gaseous CoI(CO)3⁺, doublet, cation of: tricarbonyliodocobalt
functional: ωB97X-D3(BJ)
remark: a ground state's spin is unsure
Co–I distance: 2.469 Å
min. Co-C distance (centre to ligand): 1.891 Å
maximum centre-to-ligand Co–C distance: 1.914 Å
smallest carbon–cobalt–carbon angle: 97 deg
maximum bond angle θ(C-Co-C): 167 deg
smallest angle subtended at cobalt by its carbon and iodine neighbours: 83 deg

gaseous CoI
functional: PBE0-D3(BJ)
remark: spin-orbit coupling is treated only roughly
Co-I internuclear separation (center-ligand): 2.386 Å
q_IAO of the central Co: 0.48 e
Bader partial charge on the Co centre: 0.45 e